Calculated properties

We ran PET-OMAD-S (machine-learned potential) on zinc blende cobalt mononitride (uniaxial strain ε = -4.5% along [110]) and found that its E(ε) − E(0) is 7.175 meV atom⁻¹ and its uniaxial stress (tension positive) is -6.269 GPa.

We ran MACE-MPA-0 (machine-learned potential) on TiCr5 (C2/m) ((010) in-plane biaxial strain of -2.4%) and found that its E(ε) − E(0) is 12.66 meV atom⁻¹ and its direction-averaged in-plane stress σ_ip (positive for tension) is -6.946 GPa.

When InGaZnO4 (R3m) (+1.5% uniaxial strain along [1-100], other dimensions held) is calculated with LDA, the E(ε) − E(0) is 2.090 meV atom⁻¹ and the uniaxial stress (tension positive) is 3.840 GPa.

We ran MACE-MPA-0+D3(BJ) (machine-learned potential) on AlSiS (R-3m) (+0.75% biaxial strain in the (0001) plane) and found that its E(ε) − E(0) is 0.838 meV atom⁻¹ and its direction-averaged in-plane stress σ_ip (positive for tension) is 0.875 GPa.

We ran AM05 on Mg2Cd2HgTe5 (R3m) ((0001) in-plane biaxial strain of -1.2%) and found that its E(ε) − E(0) is 2.230 meV atom⁻¹ and its direction-averaged in-plane stress σ_ip (positive for tension) is -0.839 GPa.

We ran r²SCAN on ordered Mg0.5Zn0.5S (P3m1) ((0001) in-plane biaxial strain of -1.2%) and found that its E(ε) − E(0) is 2.617 meV atom⁻¹ and its direction-averaged in-plane stress σ_ip (positive for tension) is -1.589 GPa.

When Hg4Zn2S3Se3 (P3m1) (-2.25% biaxial strain in the (0001) plane, other dimensions held) is calculated with GGA-PBEsol, the E(ε) − E(0) is 10.16 meV atom⁻¹ and the direction-averaged in-plane stress σ_ip (positive for tension) is -3.042 GPa.

We ran r²SCAN on AgAlS2 (R-3m) (+2% biaxial strain in the (0001) plane) and found that its E(ε) − E(0) is 6.766 meV atom⁻¹ and its direction-averaged in-plane stress σ_ip (positive for tension) is 2.730 GPa.

We ran GFN1-xTB (tight binding) on clausthalite (lead selenide) ((110) biaxial strain, ε_∥ = +1%, ε_⊥ = 0) and found that its E(ε) − E(0) is 3.626 meV atom⁻¹ and its direction-averaged in-plane stress σ_ip (positive for tension) is 2.160 GPa.

We ran CHGNet 0.3.0+D3(BJ) (machine-learned potential) on Sr2AsI (R-3m) (uniaxial strain ε = +3% along [1-100]) and found that its E(ε) − E(0) is 1.701 meV atom⁻¹ and its uniaxial stress (tension positive) is 0.533 GPa.

We ran GGA-PBEsol on ScInAl2N4 (C2/m) ((001) biaxial strain, ε_∥ = +2%, ε_⊥ = 0) and found that its E(ε) − E(0) is 12.45 meV atom⁻¹ and its direction-averaged in-plane stress σ_ip (positive for tension) is 9.772 GPa.

When AlB2-type MgB2 (P6/mmm) (-1.5% uniaxial strain along [11-20]) is calculated with PET-OMAD-S (machine-learned potential), the E(ε) − E(0) is 2.950 meV atom⁻¹ and the uniaxial stress (tension positive) is -6.473 GPa.

We ran GGA-PBEsol on SrLa2S2F4 (I4/mmm) ((001) in-plane biaxial strain of +0.5%) and found that its E(ε) − E(0) is 0.418 meV atom⁻¹ and its direction-averaged in-plane stress σ_ip (positive for tension) is 0.758 GPa.

We ran r²SCAN on Al3NP2 (P3m1) (-2% biaxial strain in the (0001) plane) and found that its E(ε) − E(0) is 9.765 meV atom⁻¹ and its direction-averaged in-plane stress σ_ip (positive for tension) is -4.696 GPa.

We ran optB88-vdW on Mg2SiO4 (magnesium orthosilicate) (Fd-3m) ((001) in-plane biaxial strain of -3.6%) and found that its E(ε) − E(0) is 30.21 meV atom⁻¹ and its direction-averaged in-plane stress σ_ip (positive for tension) is -15.20 GPa.

We ran r²SCAN on AlB4N5 (R3m) ((0001) in-plane biaxial strain of +1%) and found that its E(ε) − E(0) is 3.152 meV atom⁻¹ and its direction-averaged in-plane stress σ_ip (positive for tension) is 7.948 GPa.

We ran MACE-MPA-0 (machine-learned potential) on Ruddlesden-Popper barium orthostannate (I4/mmm) (uniaxial strain ε = -1% along [110]) and found that its E(ε) − E(0) is 0.746 meV atom⁻¹ and its uniaxial stress (tension positive) is -1.418 GPa.

When PdO2 (P63mc) (+1.5% biaxial strain in the (0001) plane, other dimensions held) is calculated with rev-vdW-DF2, the E(ε) − E(0) is 5.470 meV atom⁻¹ and the direction-averaged in-plane stress σ_ip (positive for tension) is 5.397 GPa.

When Au (gold) (uniaxial strain ε = +3% along [110]) is calculated with AM05 (remark: doubtful), the E(ε) − E(0) is 3.497 meV atom⁻¹.

We ran GGA-PBEsol on Si3Ge2Sn (I-4m2) (uniaxial strain ε = +1.2% along [001]) and found that its E(ε) − E(0) is 0.924 meV atom⁻¹ and its uniaxial stress (tension positive) is 1.123 GPa.

We ran GGA-PBEsol on SnS (tin monosulfide) (Pnma) (uniaxial strain ε = +2.4% along [001]) and found that its E(ε) − E(0) is 0.842 meV atom⁻¹ and its uniaxial stress (tension positive) is 0.550 GPa.

When ZrRu2Si (Fm-3m) (uniaxial strain ε = -3% along [001]) is calculated with PET-MAD-S 1.6 (machine-learned potential), the E(ε) − E(0) is 18.48 meV atom⁻¹ and the uniaxial stress (tension positive) is -13.76 GPa.

When tetragonal silver gallium sulfide (uniaxial strain ε = +1.5% along [001]) is calculated with LDA, the E(ε) − E(0) is 0.553 meV atom⁻¹ and the uniaxial stress (tension positive) is 0.635 GPa.

We ran PET-OMat-S+D3(BJ) (machine-learned potential) on GeBiTe3 (R-3) ([1-100] axis strained by +4.5%, remaining dimensions unchanged) and found that its E(ε) − E(0) is 10.24 meV atom⁻¹ and its uniaxial stress (tension positive) is 2.025 GPa.

When ordered MgS0.5Se0.5 (R-3m) ((0001) in-plane biaxial strain of -2%) is calculated with LDA, the E(ε) − E(0) is 7.340 meV atom⁻¹ and the direction-averaged in-plane stress σ_ip (positive for tension) is -3.282 GPa.

We ran r²SCAN on α-copper indium diselenide ((110) in-plane biaxial strain of +1.6%) and found that its E(ε) − E(0) is 4.052 meV atom⁻¹ and its direction-averaged in-plane stress σ_ip (positive for tension) is 1.640 GPa.

When NaAgF2 (P21/m) ([100] axis strained by +2%, remaining dimensions unchanged) is calculated with r2SCAN+D3(BJ), the E(ε) − E(0) is 1.703 meV atom⁻¹ and the uniaxial stress (tension positive) is 2.006 GPa.

We ran r²SCAN on Sb2ScAlO6 (R3m) (+1.5% shear strain between [1-100] and [0001]) and found that its E(ε) − E(0) is 0.247 meV atom⁻¹ and its stress in shear is 0.399 GPa.

We ran HSE03+SOC on TaNb3As2P2 (Cm) (-1.2% biaxial strain in the (001) plane) and found that its E(ε) − E(0) is 4.512 meV atom⁻¹ and its direction-averaged in-plane stress σ_ip (positive for tension) is -3.738 GPa.

When Si7C (Pmm2) (uniaxial strain ε = -2.4% along [100]) is calculated with GGA-PBEsol, the E(ε) − E(0) is 4.765 meV atom⁻¹ and the uniaxial stress (tension positive) is -3.742 GPa.

We ran r²SCAN on η-AuSn4 (Ccce) ([100] axis strained by +1.6%, remaining dimensions unchanged) (remark: doubtful) and found that its E(ε) − E(0) is 2.149 meV atom⁻¹.

When Cu2CdSnSe3Te (Cm) ((010) biaxial strain, ε_∥ = -1.5%, ε_⊥ = 0) is calculated with BEEF-vdW, the E(ε) − E(0) is 4.378 meV atom⁻¹ and the direction-averaged in-plane stress σ_ip (positive for tension) is -1.689 GPa.